Calculated properties

At the r2SCAN+U level, NpSrO3 (Imma, orthorhombic) shows an average volume per atom of 16.1 Å3/atom.

According to r2SCAN+rVV10, CsBr4Cl (I4_1/amd, tetragonal) has an average volume per atom of 37.0 Å3/atom.

According to DFT-r2SCAN, Ir4Ge5 (P2_1/m, monoclinic) has an average volume per atom of 15.9 Å3/atom.

At the r2SCAN+rVV10 level, YAgTl2Cl6 (P2_1/c, monoclinic) shows an average volume per atom of 27.6 Å3/atom.

At the DFT-r2SCAN level, ZnCdPbO4 (Imma, orthorhombic) shows an average volume per atom of 13.5 Å3/atom.

At the DFT-r2SCAN level, LaAu2InAl (P4/nmm) shows an average volume per atom of 22.3 Å3/atom.

At the DFT-r2SCAN level, Ga4AgIrSc2 (Amm2, orthorhombic) shows an average volume per atom of 17.1 Å3/atom.

At the DFT-r2SCAN level, Sn13Ni4Yb7 (P4/m, tetragonal) shows an average volume per atom of 23.3 Å3/atom.